{"formula": "IrMn3Nb2", "sg": "C2/m", "xc": "DFT-r2SCAN", "mean Bader charge on niobium atoms [e]": 0.90, "mean Bader charge on manganese atoms [e]": 0.04, "mean Bader charge on iridium atoms [e]": -1.94}
{"formula": "FeZr5Sb2", "sg": "I4/mcm", "xc": "DFT-r2SCAN", "mean Bader charge on zirconium atoms [e]": 1.01, "mean Bader charge on iron atoms [e]": -1.59, "mean Bader charge on antimony atoms [e]": -1.73}
{"formula": "Ir2USi2", "sg": "I4/mmm", "xc": "DFT-r2SCAN", "mean Bader charge on uranium atoms [e]": 1.65, "mean Bader charge on iridium atoms [e]": -1.47, "mean Bader charge on silicon atoms [e]": 0.65}
{"formula": "Pt5Sc6Ge", "sg": "P2/m", "xc": "DFT-r2SCAN", "mean Bader charge on scandium atoms [e]": 1.65, "mean Bader charge on platinum atoms [e]": -1.75, "mean Bader charge on germanium atoms [e]": -1.15}
{"formula": "BiAuBa", "sg": "I41md", "xc": "r2SCAN+rVV10", "mean Bader charge on barium atoms [e]": 1.34, "mean Bader charge on gold atoms [e]": -0.83, "mean Bader charge on bismuth atoms [e]": -0.51}
{"formula": "ZnLa4Ge3", "sg": "Pmm2", "xc": "DFT-r2SCAN", "mean Bader charge on lanthanum atoms [e]": 1.24, "mean Bader charge on zinc atoms [e]": -0.89, "mean Bader charge on germanium atoms [e]": -1.35}
{"formula": "Y3CeNa3Se8", "sg": "R-3m", "xc": "r2SCAN+rVV10", "mean Bader charge on sodium atoms [e]": 0.86, "mean Bader charge on cerium atoms [e]": 1.84, "mean Bader charge on yttrium atoms [e]": 1.97, "mean Bader charge on selenium atoms [e]": -1.29}
{"formula": "RbNaFe2I8", "sg": "P-3", "xc": "r2SCAN+U+rVV10", "mean Bader charge on rubidium atoms [e]": 0.88, "mean Bader charge on sodium atoms [e]": 0.86, "mean Bader charge on iron atoms [e]": 1.14, "mean Bader charge on iodine atoms [e]": -0.50}
{"formula": "CdTmCsTe3", "sg": "Cmcm", "xc": "r2SCAN+rVV10", "mean Bader charge on cesium atoms [e]": 0.78, "mean Bader charge on thulium atoms [e]": 1.82, "mean Bader charge on cadmium atoms [e]": 0.48, "mean Bader charge on tellurium atoms [e]": -1.03}
{"formula": "PuY3Rb4Se8", "sg": "R-3m", "xc": "r2SCAN+rVV10", "mean Bader charge on rubidium atoms [e]": 0.79, "mean Bader charge on yttrium atoms [e]": 1.98, "mean Bader charge on plutonium atoms [e]": 1.75, "mean Bader charge on selenium atoms [e]": -1.35}
{"formula": "Ca2MnTe3", "sg": "Cmcm", "xc": "r2SCAN+rVV10", "mean Bader charge on calcium atoms [e]": 1.48, "mean Bader charge on manganese atoms [e]": 0.84, "mean Bader charge on tellurium atoms [e]": -1.27}
{"formula": "SnInS2", "sg": "P-1", "xc": "r2SCAN+rVV10", "mean Bader charge on indium atoms [e]": 1.02, "mean Bader charge on tin atoms [e]": 0.97, "mean Bader charge on sulfur atoms [e]": -1.00}
{"formula": "Zn4Pd4Y3", "sg": "Immm", "xc": "DFT-r2SCAN", "mean Bader charge on yttrium atoms [e]": 1.74, "mean Bader charge on palladium atoms [e]": -1.27, "mean Bader charge on zinc atoms [e]": -0.03}
{"formula": "Ga4GeSe7", "sg": "Pc", "xc": "r2SCAN+rVV10", "mean Bader charge on gallium atoms [e]": 1.06, "mean Bader charge on germanium atoms [e]": 0.73, "mean Bader charge on selenium atoms [e]": -0.71}
{"formula": "CuCeOTe", "sg": "P21/m", "xc": "DFT-r2SCAN", "mean Bader charge on cerium atoms [e]": 1.99, "mean Bader charge on copper atoms [e]": 0.22, "mean Bader charge on oxygen atoms [e]": -1.34, "mean Bader charge on tellurium atoms [e]": -0.87}
{"formula": "AuLa2N", "sg": "Pnma", "xc": "r2SCAN+rVV10", "mean Bader charge on lanthanum atoms [e]": 1.62, "mean Bader charge on gold atoms [e]": -1.52, "mean Bader charge on nitrogen atoms [e]": -1.72}